At the r2SCAN level, Au<sub>4</sub>Ge<sub>3</sub>Sc<sub>4</sub>Sn (P-43m, no. 215) shows a bulk modulus of 106 GPa. According to MACE-MPA-0+D3(BJ) (machine-learned potential), CaSbAsO6 (P312) has a bulk modulus of 119 GPa. At the PBEsol level, CGe<sub>3</sub>Si<sub>3</sub>Sn (Cm, no. 8) shows a bulk modulus of 89 GPa. According to PBEsol, Si<sub>3</sub>Sn (Fmm2, no. 42) has a bulk modulus of 65 GPa. At the PBEsol level, Mn2ZnAl (P4/mmm) shows a bulk modulus of 135 GPa. According to PET-OMAD-S+D3(BJ) (machine-learned potential), AsB<sub>2</sub>N (P-4m2, no. 115) has a bulk modulus of 198 GPa. According to r2SCAN, GeO<sub>8</sub>SiSn<sub>2</sub> (Immm, no. 71) has a bulk modulus of 243 GPa. According to PET-MAD-S 1.6 (machine-learned potential), Al<sub>2</sub>AsIn<sub>2</sub>PSb<sub>2</sub> (Pm, no. 6) has a bulk modulus of 55 GPa. At the PET-OMat-S (machine-learned potential) level, Ba<sub>3</sub>Pb<sub>4</sub>Sr (Cm, no. 8) shows a bulk modulus of 24 GPa. At the GFN1-xTB (tight binding) level, SnGe2Si2 (R3m) shows a bulk modulus of 66 GPa. At the PET-OMAD-S (machine-learned potential) level, AlAs<sub>2</sub>In<sub>2</sub>Sb (P3m1, no. 156) shows a bulk modulus of 51 GPa. According to SevenNet-0 (machine-learned potential), C<sub>7</sub>NNb<sub>8</sub> (P-3m1, no. 164) has a bulk modulus of 293 GPa. According to MACE-MPA-0+D3(BJ) (machine-learned potential), Bi4Se3SCl4 (Pm) has a bulk modulus of 26 GPa. According to PET-OMat-S (machine-learned potential), AlH3 (Fd-3m) has a bulk modulus of 33 GPa. As measured, AlH3 (R-3c) has a bulk modulus of 47.9 GPa (298 K, DAC XRD compression). At the PET-MAD-S 1.6 (machine-learned potential) level, Sn4Se7S (P1) shows a bulk modulus of 16 GPa. According to GFN1-xTB (tight binding), zinc-blende AlAs has a bulk modulus of 68 GPa. As measured, it has a bulk modulus of 77 GPa (zincblende). According to PBEsol, MoTaW<sub>3</sub> (Fmm2, no. 42) has a bulk modulus of 289 GPa. At the MACE-MPA-0 (machine-learned potential) level, S<sub>5</sub>SeSn<sub>4</sub>Te<sub>2</sub> (Cm, no. 8) shows a bulk modulus of 32 GPa. At the PBEsol level, K<sub>2</sub>OS<sub>3</sub>Y<sub>2</sub> (Pm, no. 6) shows a bulk modulus of 43 GPa. According to PBE, Mo<sub>5</sub>W<sub>2</sub> (C2/m, no. 12) has a bulk modulus of 272 GPa. According to PBEsol, Ni4MnAl3 (Im-3m) (remark: not the ground state) has a bulk modulus of 175 GPa. According to PBE, Ge3As4 (P-43m) has a bulk modulus of 48 GPa. At the PBE level, Pt (Fm-3m) shows a bulk modulus of 250 GPa. Measurements on it find a bulk modulus of 278.3 GPa (300 K). At the SevenNet-0 (machine-learned potential) level, LiNbO<sub>6</sub>Sc<sub>2</sub> (Pm, no. 6) shows a bulk modulus of 73 GPa.